Crystal & Space group & System & Functional & Result \\
\hline
Li$_4$Ir$_2$GaSi & P-4m2 & - & DFT-r2SCAN & Im ε$_{inter}$ at ħω = 0.5 eV 65; Im ε$_{inter}$ at ħω = 0.75 eV 31; Im ε$_{inter}$ at ħω = 1 eV 35; Im ε$_{inter}$ at ħω = 1.25 eV 25; Im ε$_{inter}$ at ħω = 1.5 eV 17; Im ε$_{inter}$ at ħω = 2 eV 14 \\
SrAgZnF$_6$ & C2/c & - & DFT-r2SCAN & mean Ag spin magnetic moment including the spin polarization it induces 1 Bohr magnetons \\
FePt$_2$Cu$_2$ & C2/m & - & DFT-r2SCAN & Fe 3d projected DOS at the Fermi level (states/eV per Fe atom) 0.49; Pt 5d projected DOS at the Fermi level (states/eV per Pt atom) 0.34; Cu 3d projected DOS at the Fermi level (states/eV per Cu atom) 0.13 \\
CeClF3 & C2/m & - & DFT-r2SCAN & heat of formation -3.50 eV per atom \\
CaFeAuP & P4/nmm & - & DFT-r2SCAN & Fe-projected spin moment magnitude from a calculation with spin-orbit coupling 2.43 Bohr magnetons \\
Pb$_2$In$_3$SbS$_8$ & R3m & 121Sb Mössbauer spectrum & r2SCAN+rVV10 & δ$_{IS}$ (Sb, rel. to InSb) -4.25 mm/s; e²qQ for Sb 9.22 mm/s; zz component of the Sb electric-field-gradient tensor in its principal axis system -21.0 ×10²¹ V/m²; quadrupole asymmetry parameter for antimony 0.00 \\
AmTaN$_3$ & Pnma & - & DFT-r2SCAN & DOS(E$_F$) (with SOC) 0.49 per eV per atom \\
PbNb$_2$O$_6$ (lead metaniobate) & R3 & - & DFT-r2SCAN & ab-plane hole mass 14 m₀; effective hole mass along the crystallographic c axis 0.88 m₀ \\